With DD-RSH-CAM, we obtain for Rh on W's site in 2H-WS2 (P63/mmc) (remark: less sure for a partly filled d or f shell) a (0/-) charge transition level above the VBM of 0.73 eV and a (0/-) charge transition level below the CBM of 0.89 eV.